## Li4CaN2 (space group R-3m)
DFT-LDA results
density of electronic states g(E) within roughly 0.2 eV on either side of the Fermi level: 0.422 states/eV per atom

## Ga4PBi3 (space group R3m)
DFT-LDA results
density of electronic states g(E) within roughly 0.2 eV on either side of the Fermi level: 0.119 states/eV per atom

## V2CGe (space group P63/mmc), [1-100], [11-20] shear strain component = +2.25%
HSE06 hybrid DFT results
density of electronic states g(E) within roughly 0.2 eV on either side of the Fermi level: 0.409 states/eV per atom

## TaNb2Au3 (space group P4/mmm), with the lattice vectors of TaNb2Rh3
HSE06 hybrid DFT results
density of electronic states g(E) within roughly 0.2 eV on either side of the Fermi level: 0.456 states/eV per atom

## Mo5RhAl2 (space group P-4m2)
HISS results
density of electronic states g(E) within roughly 0.2 eV on either side of the Fermi level: 0.536 states/eV per atom

## Sn2Si3C3 (space group Pm), with the lattice vectors of Ge2Si3C3
r2SCAN+SOC results
density of electronic states g(E) within roughly 0.2 eV on either side of the Fermi level: 0.191 states/eV per atom

## YZrIr2Al (space group I-4m2), +2.4% uniaxial strain along [001]
r2SCAN meta-GGA results
density of electronic states g(E) within roughly 0.2 eV on either side of the Fermi level: 0.662 states/eV per atom
σ_uniaxial (tensile > 0): 3.162 GPa

## PtNi3S6 (space group R3)
PBEsol+SOC results
density of electronic states g(E) within roughly 0.2 eV on either side of the Fermi level: 0.567 states/eV per atom

## Ta3NbC2N2 (space group Pmm2)
rVV10 results
density of electronic states g(E) within roughly 0.2 eV on either side of the Fermi level: 0.562 states/eV per atom

## Ge5Si2C (space group Cmm2), under an applied pressure of 16 GPa
sX-LDA results
density of electronic states g(E) within roughly 0.2 eV on either side of the Fermi level: 0.036 states/eV per atom

## Mo4SiC2P (space group P-6m2)
SCAN results
density of electronic states g(E) within roughly 0.2 eV on either side of the Fermi level: 0.610 states/eV per atom

## TaWGeSi3 (space group P4mm), (100) biaxial strain, ε = -0.8%
r2SCAN meta-GGA results
density of electronic states g(E) within roughly 0.2 eV on either side of the Fermi level: 0.211 states/eV per atom
energy difference ΔE with respect to the unstrained lattice: 2.210 meV per atom
direction-averaged in-plane stress σip (positive for tension): -3.239 GPa

## Sc2SbTe (space group R3m)
rSCAN results
density of electronic states g(E) within roughly 0.2 eV on either side of the Fermi level: 0.680 states/eV per atom
avg. Fermi velocity vF: 2.910 10⁵ m/s
energy per atom referenced to the R-3m structure: 52.50 meV per atom

## AgAl (space group Cmcm), on the lattice of AgSn
HISS+SOC results
remark: doubtful: it relaxed to a cell whose proportions differ from the given one's by over 8%
density of electronic states g(E) within roughly 0.2 eV on either side of the Fermi level: 0.294 states/eV per atom
avg. Fermi velocity vF: 10.45 10⁵ m/s

## 1T-palladium diselenide (space group P-3m1), uniaxial strain ε = -2% along [0001]
r2SCAN meta-GGA results
density of electronic states g(E) within roughly 0.2 eV on either side of the Fermi level: 0.381 states/eV per atom
avg. Fermi velocity vF: 5.195 10⁵ m/s
energy difference ΔE with respect to the unstrained lattice: 0.837 meV per atom
σ_uniaxial (tensile > 0): -0.683 GPa

## L12 CrPd3 (space group Pm-3m), [110], [001] shear strain component = +6.75%
r2SCAN+SOC results
remark: not the ground state
density of electronic states g(E) within roughly 0.2 eV on either side of the Fermi level: 1.328 states/eV per atom
maximum site-projected spin moment: 3.467 μ_B
highest atom-resolved orbital moment mL in absolute value: 0.036 μ_B